DFT results

Crystal, Space group, Functional, Remark, Highest optical phonon frequency at Γ [cm⁻¹]
VWSi4, Cmmm, PET-OMat-S (machine-learned potential), without LO-TO splitting, 417
AlB2-type HfB2, P6/mmm, PBEsol, without LO-TO splitting, 820